Simulation summary

r2SCAN run on perovskite ScCrO₃ (121) surface finished: ΔE_ads(NH₃) at a metal/metalloid cation site = -1.60 eV